Q: What does CCSD(T)//PBE0-D3(BJ) give for the gas-phase reaction SnMe3(NH2) → SnMe2(NH2) + Me?
A: The bond dissociation enthalpy at 298 K is 283.6 kJ/mol.